DFT results

Formula & System & Method & Remark & log10(A$_{des}$ / s⁻¹) for the gaseous product at 250 °C & 250 °C desorption rate constant of the gaseous product, as log10(k/s⁻¹) \\
\hline
model SiOCH: methylated a-SiO$_{2}$, 2.8 Si-CH$_{3}$ nm⁻², 1.4 OH nm⁻² & reaction O-H* + GeH4 → O-GeH3* + H2, supercell area 1.45 nm², p$_{gas}$ = 10 Pa & transition-state theory on r2SCAN+rVV10 & not checked against measurements; one patch of a glass that a learned potential made; the slab may have a lower form & 12.2 & 12.5 \\